Calculated properties

crystal  space group  system  theory  remark  substitution energy [eV]
BiSbSeTe2  -  Sn_Sb center in a sheet, 1/4 substitution  BLYP+D3  doubtful: it includes the strain energy of another functional's geometry  -0.05
BiSbSe2Br2  P21/m, no. 11  As_Se center (next to 3 Sb), 1/8 substitution  PET-OMat-S+D3(BJ) (machine-learned potential)  -  1.07
WSeTe  P-6m2, no. 187  Nb_W center (next to 6 Te), 1-in-8 doping, with -0.5% equibiaxial strain parallel to (0001)  rev-vdW-DF2  doubtful  -0.92
FeCoNi  P3m1, no. 156  Pt_Fe center, 1/9 substitution  DFT-PBEsol  -  -0.42
hexagonal hafnium diboride  -  C_B center, 1/16 substitution  DFT-PBEsol  -  2.08
Mg3S2Se  P3m1  As substituting for S (site 2 of 2), 1 in 8  PET-OMat-S (machine-learned potential)  -  3.17
InCu3O2  R-3m, no. 166  Hg_In center, 1/4 substitution  SevenNet-0 (machine-learned potential)  -  0.77
Zr2N  P42/mnm, no. 136  O_N center, 1/8 substitution  DFT-PBEsol  -  -1.54
CdGa4As4Se  Cm, no. 8  Zn_Ga center (site 2 of 4), 1/12 substitution  PET-OMat-S (machine-learned potential)  -  0.52
Re2B  I4/mcm, no. 140  Fe_Re center, 1/16 substitution  DFT-r2SCAN  doubtful: it includes the strain energy of another functional's geometry  0.52
GeSi2N4  I-42d, no. 122  B_Si center, 1/8 substitution  DFT-PBEsol  -  2.50
NiAs-type MgTe  P63/mmc  Se substituting for Te, 1 in 24  rSCAN  doubtful: it includes the strain energy of another functional's geometry  -0.68
NbSiC2  P63mc, no. 186  P_C center (next to 1 Nb and 3 Si), 1/16 substitution  DFT-PBE  -  -0.18
TaMoS2Te2  P-6m2, no. 187  vanadium at the tantalum position, 1/4 substitution  DFT-PBE  doubtful: it includes the strain energy of another functional's geometry  -0.20
InGa3Al2N6  Cm, no. 8  P_N center (site 1 of 6), 1/12 substitution  DFT-PBE  -  1.91
Ga2TeSe  R3m  Sn substituting for Ga (next to 1 Ga and 3 Se), 1 in 14  PBE+D3(BJ)  doubtful  1.00
NiAs-type nickel(II) telluride  -  Ga_Ni center, 1-in-16 doping, with +0.5% equibiaxial strain parallel to (0001)  DFT-PBEsol  -  0.79
TaNb2WRu2  P4mm, no. 99  vanadium at the tantalum position, 1/4 substitution  DFT-PBEsol  -  0.30
BaGa2H2  P-3m1  Si substituting for Ga, 1 in 12  DFT-r2SCAN  -  0.62
YSc2Al2N5  R3m, no. 160  Hf_Sc center (site 2 of 2), 1/8 substitution  DFT-r2SCAN  doubtful  -0.50
KBa2AsBr2  Amm2, no. 38  Sr_Ba center, 1/8 substitution  MACE-MPA-0 (machine-learned potential)  -  0.10
NbSi2C3  P3m1, no. 156  N_C center (next to 1 Nb and 3 Si), 1/12 substitution  PW91  doubtful: it includes the strain energy of another functional's geometry  -1.47
VF2  P42/mnm  C substituting for F, under +0.5% of biaxial strain in the (001) plane, 1 in 16  PW91  doubtful: it includes the strain energy of another functional's geometry  5.18
IrWO5  Amm2  Ta substituting for W, 1 in 4  PET-OMAD-S (machine-learned potential)  -  -2.44